## rock-salt AlN co-doped with 8.33 at.% Zn and 8.33 at.% Sn (cation basis), zero pressure, one Al40Zn4Sn4N48 SQS
r2SCAN+rVV10 results
average Bader charge of Al: 2.54 e
average Bader charge of Sn: 2.29 e
average Bader charge of Zn: 1.21 e
average Bader charge of N: -2.41 e